Relaxed structures from a DFT study of HfH(cyclo[CCHCHCHCH]) adsorbed on Hf/N-terminated HfN(100)

They can include metastable forms and reference structures, such as a clean host or a free molecule. Learned potentials proposed many of the starting structures, and made any amorphous part.

A slab (C5H5Hf41N40), relaxed in rev-vdW-DF2 with the first 40 atoms held:
91
Lattice="10.1277 0 0 0 10.1277 0 0 0 25" pbc="T T F"
N 0.01 0 6
Hf 5.074 0 6
N 3.048 1.013 6
Hf 8.112 1.013 6
Hf 1.023 2.026 6
N 6.087 2.026 6
Hf 4.061 3.038 6
N 9.125 3.038 6
N 2.035 4.051 6
Hf 7.099 4.051 6
Hf 0.01 5.064 6
N 5.074 5.064 6
Hf 3.048 6.077 6
N 8.112 6.077 6
N 1.023 7.089 6
Hf 6.087 7.089 6
N 4.061 8.102 6
Hf 9.125 8.102 6
Hf 2.035 9.115 6
N 7.099 9.115 6
Hf 0.01 0 8.265
N 5.074 0 8.265
Hf 3.048 1.013 8.265
N 8.112 1.013 8.265
N 1.023 2.026 8.265
Hf 6.087 2.026 8.265
N 4.061 3.038 8.265
Hf 9.125 3.038 8.265
Hf 2.035 4.051 8.265
N 7.099 4.051 8.265
N 0.01 5.064 8.265
Hf 5.074 5.064 8.265
N 3.048 6.077 8.265
Hf 8.112 6.077 8.265
Hf 1.023 7.089 8.265
N 6.087 7.089 8.265
Hf 4.061 8.102 8.265
N 9.125 8.102 8.265
N 2.035 9.115 8.265
Hf 7.099 9.115 8.265
Hf 8.1 0.996 10.529
Hf 1.02 2.026 10.514
Hf 4.072 3.059 10.516
Hf 7.083 4.08 10.525
Hf 10.124 5.074 10.527
Hf 3.081 6.078 10.527
Hf 9.095 8.095 10.527
Hf 2.05 9.101 10.524
N 7.094 9.106 10.537
Hf 5.085 10.099 10.527
N 3.053 1.017 10.556
N 6.084 2.026 10.558
N 9.116 3.037 10.557
N 2.034 4.054 10.561
N 5.075 5.063 10.552
N 8.106 6.081 10.567
N 1.024 7.089 10.56
Hf 6.082 7.081 10.634
N 4.067 8.096 10.568
N 0.013 10.122 10.554
Hf 0.022 0.001 12.703
Hf 3.042 1.026 12.699
Hf 6.086 2.021 12.7
Hf 9.131 3.018 12.7
Hf 2.017 4.046 12.706
Hf 1.018 7.089 12.705
N 5.054 0.028 12.803
N 8.125 1.04 12.844
N 1.024 2.024 12.842
N 4.044 3.009 12.8
N 7.11 4.03 12.8
Hf 8.182 6.04 12.813
N 3.029 6.069 12.803
N 6.089 7.093 12.843
Hf 3.993 8.14 12.812
N 9.153 8.109 12.804
Hf 7.133 9.179 12.803
Hf 5.039 4.997 12.911
N 0.025 5.056 12.866
N 2.019 9.121 12.864
H 7.039 8.987 14.823
Hf 6.144 7.192 14.938
C 5.105 5.111 15.182
H 7.176 4.367 15.69
H 3.265 6.315 15.696
C 6.325 4.994 15.952
C 4.278 6.014 15.956
C 6.243 5.803 17.119
C 4.976 6.434 17.121
H 7.012 5.918 17.883
H 4.607 7.117 17.886

A slab (C5H5Hf41N40, net moment 0.9 μB), relaxed in rev-vdW-DF2 with the first 40 atoms held:
91
Lattice="10.1277 0 0 0 10.1277 0 0 0 25" pbc="T T F"
N 0.01 0 6
Hf 5.074 0 6
N 3.048 1.013 6
Hf 8.112 1.013 6
Hf 1.023 2.026 6
N 6.087 2.026 6
Hf 4.061 3.038 6
N 9.125 3.038 6
N 2.035 4.051 6
Hf 7.099 4.051 6
Hf 0.01 5.064 6
N 5.074 5.064 6
Hf 3.048 6.077 6
N 8.112 6.077 6
N 1.023 7.089 6
Hf 6.087 7.089 6
N 4.061 8.102 6
Hf 9.125 8.102 6
Hf 2.035 9.115 6
N 7.099 9.115 6
Hf 0.01 0 8.265
N 5.074 0 8.265
Hf 3.048 1.013 8.265
N 8.112 1.013 8.265
N 1.023 2.026 8.265
Hf 6.087 2.026 8.265
N 4.061 3.038 8.265
Hf 9.125 3.038 8.265
Hf 2.035 4.051 8.265
N 7.099 4.051 8.265
N 0.01 5.064 8.265
Hf 5.074 5.064 8.265
N 3.048 6.077 8.265
Hf 8.112 6.077 8.265
Hf 1.023 7.089 8.265
N 6.087 7.089 8.265
Hf 4.061 8.102 8.265
N 9.125 8.102 8.265
N 2.035 9.115 8.265
Hf 7.099 9.115 8.265
Hf 8.095 1.011 10.516
Hf 1.038 2.016 10.515
Hf 4.072 3.009 10.526
Hf 7.092 4.039 10.523
Hf 0.008 5.064 10.518
Hf 3.06 6.099 10.518
Hf 6.069 7.115 10.518
Hf 9.119 8.107 10.521
Hf 2.067 9.117 10.527
N 0.014 0 10.562
N 3.051 1.008 10.554
N 6.085 2.014 10.573
N 9.13 3.034 10.551
N 2.042 4.055 10.553
N 5.073 5.064 10.566
N 8.102 6.079 10.556
N 1.026 7.094 10.557
N 4.063 8.099 10.56
N 7.096 9.122 10.596
Hf 5.067 10.116 10.634
Hf 0.011 0.003 12.702
Hf 9.142 3.045 12.701
Hf 2.031 4.062 12.694
Hf 5.077 5.054 12.71
Hf 8.124 6.062 12.698
Hf 1.006 7.081 12.702
Hf 3.013 1.042 12.807
N 8.159 1.03 12.782
N 1.019 2.029 12.839
Hf 6.146 2.075 12.813
N 4.057 3.075 12.799
N 7.115 4.072 12.849
N 0.015 5.064 12.849
N 3.034 6.048 12.804
N 6.104 7.072 12.773
N 2.017 9.096 12.809
Hf 7.141 9.111 12.807
N 5.063 10.123 12.835
Hf 4.034 8.041 12.918
N 9.131 8.104 12.862
H 3.317 0.909 14.799
Hf 5.071 0.125 14.999
C 4.351 8.046 15.192
H 6.558 7.556 15.311
C 5.702 8.076 15.741
H 2.495 8.934 16.1
C 3.563 8.732 16.186
C 5.718 8.808 16.967
C 4.385 9.207 17.241
H 6.583 8.995 17.602
H 4.058 9.782 18.108

A slab (C5H5Hf41N40, net moment 0.8 μB), relaxed in rev-vdW-DF2 with the first 40 atoms held:
91
Lattice="10.1277 0 0 0 10.1277 0 0 0 25" pbc="T T F"
N 0.01 0 6
Hf 5.074 0 6
N 3.048 1.013 6
Hf 8.112 1.013 6
Hf 1.023 2.026 6
N 6.087 2.026 6
Hf 4.061 3.038 6
N 9.125 3.038 6
N 2.035 4.051 6
Hf 7.099 4.051 6
Hf 0.01 5.064 6
N 5.074 5.064 6
Hf 3.048 6.077 6
N 8.112 6.077 6
N 1.023 7.089 6
Hf 6.087 7.089 6
N 4.061 8.102 6
Hf 9.125 8.102 6
Hf 2.035 9.115 6
N 7.099 9.115 6
Hf 0.01 0 8.265
N 5.074 0 8.265
Hf 3.048 1.013 8.265
N 8.112 1.013 8.265
N 1.023 2.026 8.265
Hf 6.087 2.026 8.265
N 4.061 3.038 8.265
Hf 9.125 3.038 8.265
Hf 2.035 4.051 8.265
N 7.099 4.051 8.265
N 0.01 5.064 8.265
Hf 5.074 5.064 8.265
N 3.048 6.077 8.265
Hf 8.112 6.077 8.265
Hf 1.023 7.089 8.265
N 6.087 7.089 8.265
Hf 4.061 8.102 8.265
N 9.125 8.102 8.265
N 2.035 9.115 8.265
Hf 7.099 9.115 8.265
Hf 5.062 0.008 10.525
Hf 8.14 1.027 10.528
Hf 4.043 3.031 10.514
Hf 7.124 4.039 10.517
Hf 0.008 5.032 10.519
Hf 3.044 6.07 10.515
Hf 6.088 7.093 10.523
Hf 9.131 8.114 10.52
Hf 2.03 9.144 10.524
N 0.013 0.002 10.554
N 3.039 1.022 10.574
Hf 1.01 2.031 10.635
N 6.09 2.027 10.56
N 9.122 3.037 10.556
N 2.033 4.044 10.597
N 5.081 5.059 10.556
N 8.118 6.077 10.557
N 1.022 7.086 10.561
N 4.056 8.103 10.556
N 7.1 9.124 10.555
Hf 6.086 2.028 12.704
Hf 5.087 5.074 12.699
Hf 8.106 6.093 12.701
Hf 1.029 7.093 12.696
Hf 4.068 8.096 12.708
Hf 7.088 9.109 12.702
Hf 3.118 1.002 12.813
N 8.089 1.013 12.81
N 1.012 2.021 12.837
N 4.106 3.056 12.78
Hf 2.069 4.076 12.807
N 7.072 4.067 12.802
N 0.012 5.09 12.78
N 9.127 8.091 12.841
N 2.055 9.084 12.793
Hf 10.121 10.084 12.807
Hf 9.071 3.072 12.916
N 3.051 6.082 12.856
N 6.09 7.09 12.854
N 5.096 10.122 12.851
H 0.177 0.238 14.795
Hf 1.088 1.927 15.003
C 9.296 3.233 15.195
H 0.619 4.963 15.354
C 0.247 4.027 15.77
H 8.36 1.382 16.062
C 9.08 2.192 16.169
C 0.694 3.438 16.992
C 10.009 2.3 17.237
H 1.485 3.808 17.641
H 10.093 1.632 18.093
